First-principles data

Task: estimate the HSE06 result for IrZnGa2 (P4_2/mnm, no. 136) (remark: without spin-orbit coupling).
Answer: theoretical E_gap 0.00 eV